Computed values

ordered Cs1.5Rb0.5Te (space group P-4m2) by r2SCAN+rVV10 -> theoretical min. direct gap 2.10 eV, theoretical band gap including spin-orbit coupling 1.90 eV
C6H2PO2F5 (space group P21) by hybrid DFT (HSE06) -> theoretical min. direct gap 5.11 eV, theoretical band gap including spin-orbit coupling 5.05 eV
RbMnAuS2 (space group Cmme) by r2SCAN+rVV10 -> theoretical min. direct gap 1.77 eV, theoretical band gap including spin-orbit coupling 1.58 eV
Ta4Ti2Ba7O21 (space group R-3m) by DFT (r2SCAN) -> theoretical min. direct gap 3.35 eV, theoretical band gap including spin-orbit coupling 3.27 eV
Ga2SrTe2Se2 (space group Cccm) by hybrid DFT (HSE06) -> theoretical min. direct gap 1.89 eV, theoretical band gap including spin-orbit coupling 1.72 eV, theoretical lowest direct energy gap with spin–orbit effects 1.85 eV
PaSmSr2O6 (space group P2_1/c) by hybrid DFT (HSE06) (remark: 4f levels left out) -> theoretical min. direct gap 5.55 eV, theoretical band gap including spin-orbit coupling 5.07 eV, theoretical lowest direct energy gap with spin–orbit effects 5.19 eV
HgNa4Br4 (space group I4/m) by hybrid DFT (HSE06) -> theoretical min. direct gap 5.03 eV, theoretical band gap including spin-orbit coupling 4.81 eV, theoretical lowest direct energy gap with spin–orbit effects 4.88 eV
HgCs2F4 (space group I4/mmm) by hybrid DFT (HSE06) -> theoretical min. direct gap 5.27 eV, theoretical band gap including spin-orbit coupling 3.68 eV, theoretical lowest direct energy gap with spin–orbit effects 5.16 eV
RuZnSbO6 (space group P4_2nm) by hybrid DFT (HSE06) -> theoretical min. direct gap 1.91 eV
CrLi7N4 (space group P4_2/nmc) by hybrid DFT (HSE06) -> theoretical min. direct gap 1.77 eV
NiCa2TeO6 (space group P2_1/c) by hybrid DFT (HSE06) -> theoretical min. direct gap 4.21 eV, theoretical band gap including spin-orbit coupling 4.21 eV
HAsTeO5 (space group P2_1/c) by r2SCAN+rVV10 -> theoretical min. direct gap 3.87 eV, theoretical band gap including spin-orbit coupling 3.70 eV